{"formula": "BiMgSbO₆", "sg": "P4₂nm, No. 102", "xc": "r²SCAN", "remark": "doubtful", "shear modulus (Hill average) [GPa]": 86.30, "Young's modulus (Hill average) [GPa]": 219.8, "Poisson's ratio (Hill average)": 0.273, "longitudinal speed of sound in a polycrystal [km/s]": 6.305, "transverse speed of sound in a polycrystal [km/s]": 3.521, "elastic Debye temperature [K]": 510.4}
{"formula": "BiIn2SbTe6", "sg": "Cm", "case": "sheet, 1 layer", "xc": "PET-OMat-S+D3(BJ) (machine-learned potential)", "cleavage energy [J/m2]": 0.4}